## Cs₆ZnCl₈ (R3̄)
r2SCAN+rVV10 results
E_f: -2.12 eV atom⁻¹

## CoPt5 (C2/m)
r²SCAN results
E_f: -0.09 eV atom⁻¹

## ScCoAs (P2₁/m)
r²SCAN results
E_f: -0.91 eV atom⁻¹

## TaRh₂Zn (I4/mmm)
r²SCAN results
E_f: -0.65 eV atom⁻¹

## K₂SnGeCl₆ (R3)
r2SCAN+rVV10 results
E_f: -1.56 eV atom⁻¹

## Ca₂PdPt₂ (C2/c)
r²SCAN results
E_f: -0.87 eV atom⁻¹

## YCrC₂ (P6₃/mmc)
r²SCAN results
E_f: -0.28 eV atom⁻¹

## C7H13BCl3NTi (P21)
r2SCAN+rVV10 results
E_f: -0.45 eV atom⁻¹

## Sc₂Co₂Al (Cmmm)
r²SCAN results
E_f: -0.29 eV atom⁻¹

## La₂RhGe₃ (Pmm2)
r²SCAN results
E_f: -0.92 eV atom⁻¹

## NaSn₂VCl₈ (P2/m)
r2SCAN+U+rVV10 results
E_f: -1.37 eV atom⁻¹

## (XeF₂)(N₂O₄) (P1̄)
r2SCAN+rVV10 results
E_f: -0.39 eV atom⁻¹

## Hf₃AlC₂ MAX phase
r²SCAN results
E_f: -0.90 eV atom⁻¹

## Cu₂AmO₂(PO₄)₂ (C2/m)
r²SCAN results
E_f: -1.94 eV atom⁻¹

## Tl₄SmDy₃S₈ (R3̄m)
r2SCAN+rVV10 results
E_f: -1.73 eV atom⁻¹

## CoBPO₄(OH)₂ (P3₁21)
r2SCAN+U results
E_f: -1.99 eV atom⁻¹